DFT results

Formula; Symmetry; Method; m_e* [m_0]
orthorhombic Sr2GeO4 (strontium orthogermanate); Pna2_1; r²SCAN; 0.43